{"formula": "cubic Co3BSn", "sg": "Pm-3m, no. 221", "xc": "PET-OMat-S (machine-learned potential)", "cell volume per atom [Å3/atom]": 12}
{"formula": "orthorhombic Cs2AsPS6", "sg": "Imm2, no. 44", "xc": "r2SCAN", "Hill-averaged shear modulus GH [GPa]": 4.92, "Young's modulus (Voigt–Reuss–Hill average) [GPa]": 12.51, "alloy formation enthalpy from the Immm parent compounds CsPS3 and CsAsS3 [meV atom⁻¹]": 1.215, "Voigt-Reuss-Hill Poisson ratio ν_VRH": 0.272, "polycrystalline longitudinal elastic wave velocity vl [km/s]": 2.317, "vt (polycrystal) [km/s]": 1.296}
{"formula": "tetragonal Cu2CrSe4", "sg": "P-42m, no. 111", "case": "free-standing 2D crystal, N = 2 layers", "xc": "HSE06", "calculated band gap [eV]": 0.9}
{"formula": "CaMg5Ga2", "sg": "Immm", "case": "(100) surface, 10.1 Å film", "xc": "BEEF-vdW", "remark": "doubtful", "density of states within about 0.2 eV of the Fermi energy [states/eV per atom]": 0.427}